First-principles data

1. SiGe (R-3m), -0.75% biaxial strain in the (0001) plane: HSE computed smallest direct gap 1.306 eV
2. trigonal Au<sub>4</sub>Ag<sub>5</sub>Sn<sub>3</sub> (P3m1), (0001) biaxial strain, ε = +2.4%: PET-OMat-S (machine-learned potential) energy relative to the unstrained cell 7.471 meV/atom, mean in-plane stress, positive in tension 2.486 GPa
3. triclinic Sr<sub>2</sub>CrN<sub>3</sub> (P-1): r²SCAN mean electron effective mass 1.42 electron masses
4. Nb2GaC MAX phase (P63/mmc): r²SCAN+rVV10 density of states within about 0.2 eV of the Fermi level 0.418 states/eV per atom